First-principles data

Sr5Nb2O10 (C2), interstitial O
functional: r²SCAN+rVV10
binding energy of one added O atom: 0.73 eV
volume that one added O atom takes up: 1.9 Å³
change of the cell's net moment with one O atom added: 0.00 μB